DFT results

crystal & space group & system & functional & result \\
\hline
Mg4ZnCdS6 & C2 & - & HSE06 hybrid DFT & avg. NN distance at the S site (6 neighbors) 2.612 Å \\
TiAgF$_6$ & P$\bar{1}$ & - & GGA-PBEsol & largest on-site spin moment 0.600 μ_B \\
Fr$_3$NaBrCl$_3$ & Amm2 & - & r2SCAN meta-GGA & calculated band gap 4.3 eV \\
Zn$_2$CdHg$_2$Se$_2$Te$_3$ & P1 & ordering with Cm symmetry, 46% of pairs unlike & HSE06 hybrid DFT & calculated band gap 1.0 eV \\
FeSi-type chromium monosilicide & - & +3% biaxial (111) strain at constant perpendicular cell length & r2SCAN meta-GGA & mean biaxial stress (tension positive) 13.62 GPa \\
Ga$_6$IrTeSe & P$\bar{6}$2c & - & BEEF-vdW & calculated band gap 0.0 eV \\
MnGa2SbO8 & Cmmm & at 10 GPa & r2SCAN meta-GGA & volume 10 Å³/atom \\
L12 titanium trialuminide & - & ε_[110] = -1%, uniaxial & r2SCAN meta-GGA & lowest ω$_{opt}$(Γ) (< 0 if imaginary) 272.0 cm^-1 \\